| Formula | System | Method | Remark | ε⊥(0) relative to c at fixed strain | c-axis static dielectric constant, strain-clamped |
|---|---|---|---|---|---|
| wurtzite GaN with substitutional Be on 12.5% of cations, charge-compensated by N vacancies on 4.17% of the N sublattice | fully relaxed, single Ga42Be6N46 SQS | r²SCAN+rVV10 | not checked against measurements | 9.30 | 10.21 |
| cation-deficient wurtzite Al0.67Sc0.33N with 6.25% of cation sites vacant to compensate Si on 18.8% of cation sites | fully relaxed, single Al20Sc16Si9N48 SQS | DFT-r2SCAN | - | 10.03 | 14.94 |
| Sc-doped wurtzite GaN (33.3% of cations replaced), dopants in full columns along [0001] | σ = 0, Ga32Sc16N48 supercell | DFT-PBEsol | not checked against measurements | 11.29 | 13.40 |
| wurtzite Zn0.67Mg0.33O with Ge on 2.08% of the cation sites and compensating vacancies on 2.08% of the cation sites | stress-free, one quasi-random Zn30Mg16GeO48 cell | DFT (LDA) | not checked against measurements | 7.77 | 8.79 |